Calculated properties

When interstitial C near the interface of SiO2 with the ±c faces of 4H-SiC (0.5 Å into 4H-SiC from interface 1 (Si-face (0001), SiO2/4H-SiC), 2 C + 1 Si bonds at q = +2, 1 C + 3 Si bonds at q = -2) is calculated with hybrid DFT (HSE06) (remark: one site in one model; this method missed its lab check), the isotropic C-13 HFC of the atom with the most spin, q = +1 is 116.5 MHz.